Computed values

Calculations on the initial uptake of MoCl5 after the inhibitor pyridine (100 Pa; a layer with a one-molecule gap in each cell wherever it stays) on bare Mo(110) surface relative to amorphous SiO₂ with 4.1 OH nm⁻² (precursor pressure of 10 Pa) with transition-state theory on r2SCAN+rVV10 (no better than guessing on published processes) (remark: this method missed its lab check on sticking probabilities; first steps on ideal surfaces, not a film's selectivity; one patch of a glass that a learned potential made; the slab has a lower form; this approach missed its lab check on selectivity; uptake on Mo(110) may be too high; uptake on SiO2 may be too low) yield a log10 of the uptake rate on Mo(110) over that on SiO2 (250 °C) of 1.0, a log10 of the uptake rate on Mo(110) over that on SiO2 (400 °C) of 1.8 and a log10 of the uptake rate on Mo(110) over that on SiO2 (550 °C) of 2.2.